Computed values

## pyroxene-type BiGaO3
GGA-PBEsol results
lowest zone-center optical phonon frequency (negative if imaginary): 17.06 cm⁻¹
orientationally averaged electronic relative permittivity εr,∞: 5.325
static refractive index n(0) averaged over directions: 2.308